{"formula": "MnCoSn", "sg": "Cmcm", "xc": "PBEsol+DMFT", "long-time d-shell moment in the paramagnet (maximum over sites) [μB]": 3.415, "largest unscreened (instantaneous) d-shell local moment [μB]": 3.585}